- 4H-Ge (No. 194), substitutional S impurity (site 1 of 2), 1 in 32: HSE calculated gap between the highest occupied and lowest unoccupied levels 0.000 eV
- monoclinic In8PAs6Sb (No. 8), neutral As vacancy (site 4 of 6), 32-atom cell: HSE calculated gap between the highest occupied and lowest unoccupied levels 0.000 eV
- hexagonal LiO (P63/mmc), Au substituting for Li (site 2 of 2), 25% Au: PBEsol+D3(BJ) calculated gap between the highest occupied and lowest unoccupied levels 0.623 eV
- alpha-PbO2-type SnO2 (Pbcn), Be substituting for Sn, 1 in 8: HSE calculated gap between the highest occupied and lowest unoccupied levels 2.075 eV, net μ_spin per cell 2 Bohr magnetons, largest single-site spin moment (m_max) 0.772 Bohr magnetons
- K2SCl6 (Fm-3m), neutral Cl-on-S antisite, 36-atom cell: RS-DDH calculated gap between the highest occupied and lowest unoccupied levels 1.665 eV, net μ_spin per cell 1 Bohr magnetons, largest single-site spin moment (m_max) 0.333 Bohr magnetons
- hexagonal GeSb4Te7 (No. 164), Nb at the Sb position (site 2 of 2), 1 in 16: EV93 (remark: doubtful) calculated gap between the highest occupied and lowest unoccupied levels 0.000 eV
- orthorhombic CsCrI3 (No. 60), Se at the I position (site 1 of 2), 1 in 24: HSE calculated gap between the highest occupied and lowest unoccupied levels 0.529 eV, net μ_spin per cell 31 Bohr magnetons, largest single-site spin moment (m_max) 3.797 Bohr magnetons
- orthorhombic Pb6Sn2S7Se (No. 47), In at the Sn position, 1 in 4: GGA-PBEsol calculated gap between the highest occupied and lowest unoccupied levels 0.000 eV
- Ca4TiN4 (P-1), Bi substituting for Ti, 1 in 4: GGA-PBEsol calculated gap between the highest occupied and lowest unoccupied levels 0.178 eV
- triclinic Ga6PAs2Sb3 (No. 1), Sn at the Sb position (site 3 of 3), 1 in 6: GGA-PBEsol calculated gap between the highest occupied and lowest unoccupied levels 0.000 eV
- rhombohedral Nb2CuAl3 (No. 166), Si at the Al position, 1 in 12: HSE calculated gap between the highest occupied and lowest unoccupied levels 0.000 eV
- rhombohedral Ti2Si5C7 (No. 160), P at the Si position (site 2 of 5), 5% P: GGA-PBEsol calculated gap between the highest occupied and lowest unoccupied levels 0.000 eV